DFT results

Formula; Theory; Remark; Thermodynamic threshold energy at 0 K [eV]
gas-phase dissociative ionization e⁻ + Al(OMe)3 → Al(OMe)2⁺ + OCH3 + 2 e⁻; ωB97M-V//ωB97X-D3(BJ); not checked against measurements; 11.64
gas-phase dissociative electron attachment e⁻ + GeCl2(OMe) → GeCl(OMe)⁻ + Cl; r²SCAN-D4//ωB97X-D3(BJ); not checked against measurements; 1.16